* H<sub>2</sub>O adsorbed on (211)-oriented rhodium after prior adsorption of 1.7 C₅H₅ groups per nm², 1.78 nm² cell: r²SCAN+rVV10//rev-vdW-DF2 (remark: the same calculation in rev-vdW-DF2 missed its lab check on clean surfaces; the search may have missed a lower arrangement of the layer; the slab's lower magnetic state isn't used) adsorption energy, with more negative values meaning stronger binding -0.77 eV
* CH<sub>3</sub>-precovered Mo(321) (7.2 CH<sub>3</sub> per nm²) with adsorbed Al(CH<sub>3</sub>)<sub>3</sub>, 1.11 nm² cell: rev-vdW-DF2 (remark: this method missed its lab check on clean surfaces; it may split as it lands; the search may have missed a lower arrangement of the layer) adsorption energy, with more negative values meaning stronger binding -0.61 eV